Calculated properties

HSE run on Si, Al–Fe complex (Al_Si–Feᵢ), charge +1, spin 2, about Cs symmetry, nucleus: Si with 4 Si at 2.36 to 2.41 Å and 1 Fe at 2.73 Å, 2.73 Å from the atom with the most spin finished: local spin population from Voronoi analysis = 0.033 electrons, s-projected spin magnetization within the atom's PAW sphere = 0.003 electrons, site-projected net spin of p character (PAW sphere) = 0.015 electrons, d-orbital spin population in the atom's PAW sphere = 0.001 electrons